Computed values

Crystal; Case; Method; Remark; F 1s BE (vs. E_vac of the adsorbate-free surface, one-point calibration to experiment) [eV]
surface-hydroxylated m-HfO2(001) (7.6 OH_br/nm²); F atom (bonded to 2 Hf of the surface) of reacted NF3 (split into NO (with O from the slab, on O) and 3 × F (on Hf)), coverage 0.95 per nm²; r²SCAN ΔSCF on r²SCAN+rVV10 geometries; "its lab check passed, but had no case like this; other products may be lower"; 689.91